Calculations on the barium titanium niobium oxide BaTiNb$_2$O$_8$ (space group #164) (uniaxial [11-20] strain of +3%) with r2SCAN meta-GGA yield a strain energy E$_s$ of 4.178 meV per atom and an applied uniaxial stress (σ > 0 for tension) of 2.691 GPa.